DFT results

- (101) surface of α-cristobalite SiO₂ with 4.9 Q³ silanols per nm², reaction La-O-H* + Ti(OMe)4 → La-O-Ti(OMe)3* + MeOH (next cycle's ligand exchange; following O-H* + LaCp3 → O-La(C5H5)2* + CpH and then O-La(C5H5)2* + H2O → O-La(C5H5)(OH)* + CpH and then O-La(C5H5)(OH)* + H2O → O-La(OH)2* + CpH; the grafted La is bonded to two O and two OH of the surface), 1.63 nm² cell: rev-vdW-DF2//r2SCAN+rVV10 (remark: not checked against measurements; the starting surface has a lower form) adsorption energy before reaction (negative if bound) -2.12 eV, reaction energy (from the separated reactants to the separated products) -1.02 eV, reaction energy (from the separated reactants to the separated products, at the best site found) -1.16 eV, reaction energy (from the separated reactants to the adsorbed products, before desorption) -1.68 eV, desorption energy of the gaseous product 0.66 eV
- dimerized Ge(100)-(2×1) with one terminal Ge-Br bond per dimer atom, etch step (*Ge)2GeBr2 + HCl(g) → (*Ge)GeBr2Cl + *GeH (HCl breaking the Ge-Ge back bond; once the site has reacted with 1 Br2), 1.28 nm² cell: HSE06-D3(BJ)//r2SCAN+rVV10 (remark: not checked against measurements; includes the strain of a crowded layer; one ligand starts as a bridge to another atom) adsorption energy before reaction (negative if bound) -0.21 eV
- otherwise H-passivated Si(001)-2×1 surface, reaction SiH3Cl(g) → SiH2Cl* + H* (dissociative adsorption) at neighbouring atoms of two dimers in one row (bare Si and bare Si), 2.36 nm² cell: r2SCAN+rVV10 (remark: not checked against measurements) adsorption energy before reaction (negative if bound) -0.33 eV, reaction energy (from the separated reactants to the product) -2.52 eV